DFT results

[r²SCAN+U] Ba1 Cu1 F8 Zn2 (#2): ΔE_f = -2.75 eV atom⁻¹
[r²SCAN] Ca2Pd9Sn3 (Cmcm): ΔE_f = -0.66 eV atom⁻¹
[r²SCAN] K3Pr2AcO6 (C2/m): ΔE_f = -2.78 eV atom⁻¹
[r²SCAN] Ir1 Ti1 V2 (#216): ΔE_f = -0.57 eV atom⁻¹
[r²SCAN] Fe2Pt4Cu3 (C2/m): ΔE_f = -0.25 eV atom⁻¹
[r²SCAN] Mn1 Pd8 V2 (#12): ΔE_f = -0.30 eV atom⁻¹
[r²SCAN+rVV10] C4H6NO5Rh (#14): ΔE_f = -0.57 eV atom⁻¹
[r²SCAN+rVV10] Ag1 P1 Se3 (#14): ΔE_f = -0.06 eV atom⁻¹